r2SCAN predicts that the 119Sn Mössbauer resonance in TiRuRhSn (space group F-43m) has a Sn isomer shift relative to CaSnO3 or SnO2 of 1.22 mm/s and a ΔEQ(Sn) of 0.00 mm/s.
r2SCAN+rVV10 predicts that the 119Sn Mössbauer resonance in NH4CdCl3-type rubidium tin iodide has a Sn isomer shift relative to CaSnO3 or SnO2 of 4.01 mm/s, a ΔEQ(Sn) of 0.41 mm/s, a tin electric field gradient (Vzz) of -4.79 ×10²¹ V/m² and a η of the EFG at Sn of 0.35.
r2SCAN predicts that the 119Sn Mössbauer resonance in Rh2ZnSn (space group P4/mmm) has a Sn isomer shift relative to CaSnO3 or SnO2 of 1.29 mm/s, a ΔEQ(Sn) of -0.04 mm/s, a tin electric field gradient (Vzz) of 0.47 ×10²¹ V/m² and a η of the EFG at Sn of 0.00.
r2SCAN predicts that the 119Sn Mössbauer resonance in ordered Sn0.5Ge0.5P (space group Ima2) has a Sn isomer shift relative to CaSnO3 or SnO2 of 2.22 mm/s, a ΔEQ(Sn) of 0.27 mm/s, a tin electric field gradient (Vzz) of -3.22 ×10²¹ V/m² and a η of the EFG at Sn of 0.19.